First-principles data

Formula; Space group; System; Functional; Remark; Result
C(100) [Fd-3m]/Cs2Se3(010) [Cmc21]; -; -; r2SCAN+rVV10 with HSE06 band edges; -; "band offset VBM(film) − VBM(substrate) -1.35 eV; band offset CBM(film) − CBM(substrate) 2.32 eV"
P6/mmm BaAg5(11-21) on Pnma TiSi(110); -; -; r2SCAN+rVV10; -; "ideal work of separation (W_sep) 1.76 J/m^2; minimum distance across the interface d_min 2.50 Å; V_CPD -0.816 eV"
Sr2CaMoO6; P21/c; -; r²SCAN; -; "G-modulus 63 GPa; Young's modulus E 162 GPa"
P4/mbm YB4(110) on P63/mmc Hf(10-10); -; -; r2SCAN+rVV10; -; "ideal work of separation (W_sep) 4.20 J/m^2; minimum distance across the interface d_min 2.33 Å; V_CPD 0.768 eV"
AlGaAs2(100) [P-4m2] [zincblende (110)]/GeTe(100) [Fm-3m]; -; -; r2SCAN+rVV10 with HSE06 band edges; -; "band offset VBM(film) − VBM(substrate) -0.883 eV; band offset CBM(film) − CBM(substrate) 0.585 eV"
LaNi2(100) [Fd-3m] on CaSb2O6(10-12) [P-31m]; -; -; r2SCAN+rVV10 with HSE06 band edges; this method failed a lab check: a barrier's change between two metals on one substrate; "ΦBn 0.0484 eV; ΦBp 4.76 eV"
YF3(010) [Pnma] on a Cs2GeF6(110) [Fm-3m] substrate; -; -; r2SCAN+rVV10; -; "ideal work of separation (W_sep) 0.393 J/m^2; minimum distance across the interface d_min 2.42 Å; interface dipole potential 1.29 eV"
LuMg(100) [Pm-3m] on LaBO3(101) [Pnma]; -; -; r2SCAN+rVV10 with HSE06 band edges; this method failed a lab check: a barrier's change between two metals on one substrate; "ΦBn 1.39 eV; ΦBp 5.34 eV"
Pm-3m SrMg(100) on Fm-3m TaN(100); -; -; r2SCAN+rVV10; -; "ideal work of separation (W_sep) 1.70 J/m^2; minimum distance across the interface d_min 2.07 Å; V_CPD 0.284 eV"
Au(111) [Fm-3m] on an YN(100) [Fm-3m] substrate; -; -; r2SCAN+rVV10; -; "minimum distance across the interface d_min 2.37 Å; interface dipole potential 2.26 eV"
Al8 Ni1 Sc2; P4/mmm, #123; partner: Cu(001); r2SCAN+rVV10; -; adhesion energy per unit area on Cu(001) calculated with r2SCAN+rVV10 3.34 J/m^2
R-3m Ba3V2O8(0001) on P-3m1 MgCl2(0001); -; -; r2SCAN+rVV10; -; "ideal work of separation (W_sep) 0.209 J/m^2; minimum distance across the interface d_min 3.34 Å; interface dipole potential -0.0593 eV"
Na2PtO2(010) [Immm]/MgSb2O6(100) [P42/mnm], coincidence cell 2; -; -; r2SCAN+rVV10 with HSE06 band edges; -; "band offset VBM(film) − VBM(substrate) 2.70 eV; band offset CBM(film) − CBM(substrate) 2.61 eV"
1L-HfSe2 contacted by Sb(01-12); -; -; r2SCAN+rVV10; -; "work of adhesion W_adh for rigid separation 0.341 J/m^2; interlayer distance 3.50 Å; contact work function 4.26 eV; vacuum level with the sheet relative to that without it 0.681 eV"
R-3m PtCoO2(0001) on Pm-3m Pd3Sn(111); -; -; r2SCAN+rVV10; -; "ideal work of separation (W_sep) 4.62 J/m^2; minimum distance across the interface d_min 2.77 Å; V_CPD 0.508 eV"
Fm-3m Pt(111) on P6/mmm SrAg5(0001); -; -; r2SCAN+rVV10; -; "ideal work of separation (W_sep) 3.31 J/m^2; minimum distance across the interface d_min 2.78 Å; V_CPD 2.08 eV"
ordered Ga0.75Al0.25N; Pm, #6; -; r2SCAN+rVV10; -; net magnetization 0.00 μB per atom
Ca(111) [Fm-3m] on a Ge(111) [Fd-3m] substrate; -; -; r2SCAN+rVV10; this method failed a lab check: work of separation; ideal work of separation (W_sep) 2.73 J/m^2
Al(111) [Fm-3m] on a GaPO4(10-12) [P3121] substrate, coincidence cell 2; -; -; r2SCAN+rVV10; -; "minimum distance across the interface d_min 1.81 Å; interface dipole potential -2.63 eV"
HfW2(111) [Fd-3m] on a MgPSe3(0001) [R-3] substrate; -; -; r2SCAN+rVV10; -; "minimum distance across the interface d_min 2.35 Å; interface dipole potential -1.01 eV"
R-3m NaTmS2(10-14) on P42/mnm SnO2(100); -; -; r2SCAN+rVV10; -; "ideal work of separation (W_sep) 0.640 J/m^2; minimum distance across the interface d_min 2.30 Å; interface dipole potential -0.989 eV"
SrF2(111) covered by In(101); -; -; r2SCAN+rVV10; -; interfacial distance 2.87 Å
Lu3Si5 on a Ge(001) substrate; -; -; r2SCAN with HSE06 band edges; -; "ΦBn 0.189 eV; ΦBp 0.463 eV"
P63/mmc NbSe2(0001) on I-43d Bi4Si3O12(110); -; -; r2SCAN+rVV10; -; "minimum distance across the interface d_min 1.83 Å; interface dipole potential 0.865 eV"
Ge2 O7 Sc2; P21/c, #14; -; r²SCAN; -; "W_adh with Ag(001) (DFT, r²SCAN) 0.28 J/m^2; interfacial energy with Ag(001) (r2SCAN) 1.74 J/m^2; ratio of work of adhesion to work of cohesion for the interface with Ag(001) (DFT-r2SCAN) 0.14"
junction between Al0.25Ga0.75N and In0.375Al0.625N, pseudomorphic on ZnO(0001); -; -; HSE06 with spin–orbit coupling; -; "band offset CBM(second layer) − CBM(first layer) -0.569 eV; theoretical band gap Eg of the first layer 3.45 eV"
LaOS(110) [Cmce]/Ge4As2Te7(0001) [R-3m]; -; -; r2SCAN+rVV10 with HSE06 band edges; -; "band offset VBM(film) − VBM(substrate) 0.0310 eV; band offset CBM(film) − CBM(substrate) 2.38 eV"
ZrRu(110) [Pm-3m] on CaTiSiO5(100) [P21/c]; -; -; r2SCAN+rVV10 with HSE06 band edges; this method failed a lab check: a barrier's change between two metals on one substrate; "ΦBn 0.398 eV; ΦBp 4.34 eV"
TaRuSb(110) [F-43m]/InGaAs2(112) [P-4m2] [zincblende (110)], coincidence cell 2; -; -; r2SCAN+rVV10 with HSE06 band edges; -; "band offset VBM(film) − VBM(substrate) 0.618 eV; band offset CBM(film) − CBM(substrate) 1.31 eV"
YN(100) [Fm-3m] on a Ca2ZnN2(001) [I4/mmm] substrate, coincidence cell 2; -; -; r2SCAN+rVV10; -; "ideal work of separation (W_sep) 1.67 J/m^2; minimum distance across the interface d_min 2.31 Å; interface dipole potential 1.95 eV"
Mo2B(211) [I4/mcm] on an Ag3Sn(100) [Pmmn] substrate; -; -; r2SCAN+rVV10; -; "ideal work of separation (W_sep) 2.83 J/m^2; minimum distance across the interface d_min 2.23 Å; V_CPD 0.150 eV"
Hf3AlN(001) [Cmcm] on a BiTaO4(010) [Pnna] substrate; -; -; r2SCAN+rVV10; this method failed a lab check: work of separation; ideal work of separation (W_sep) 2.83 J/m^2